Calculated properties

Calculations on Sc3Au2Zn2 in Cmmm with DFT (r2SCAN) yield an elastic shear modulus of 39.5 GPa, an elastic modulus (E) of 104 GPa, a Poisson coefficient of 0.32, a ρ of 8.56 g cm⁻³, a bulk modulus of 96.9 GPa and a universal elastic anisotropy (AU) of 0.54.

Calculations on Ta6FeAl in Pm-3 with DFT (r2SCAN) yield an elastic shear modulus of 95.7 GPa, an elastic modulus (E) of 245 GPa, a Poisson coefficient of 0.28, a ρ of 14.4 g cm⁻³, a bulk modulus of 188 GPa and a universal elastic anisotropy (AU) of 0.47.

Calculations on Sc6Zn5Sn in Cmmm with DFT (r2SCAN) yield an elastic shear modulus of 43.2 GPa, an elastic modulus (E) of 110 GPa, a Poisson coefficient of 0.27, a ρ of 5.17 g cm⁻³, a bulk modulus of 80.9 GPa and a universal elastic anisotropy (AU) of 2.3.

With r2SCAN+rVV10, we obtain for La2GaTe in Cmcm an elastic shear modulus of 30.9 GPa, an elastic modulus (E) of 78.5 GPa, a Poisson coefficient of 0.27, a ρ of 6.35 g cm⁻³, a bulk modulus of 56.7 GPa and a universal elastic anisotropy (AU) of 1.1.